Computed values

Compound  Symmetry  Functional  Remark  Excess enthalpy over a mechanical mixture of Pmn21 HYO2 and Pmn21 HGaO2 [meV atom⁻¹]
H2YGaO4  Pm  rSCAN  doubtful: it includes the strain energy of another functional's geometry  74.92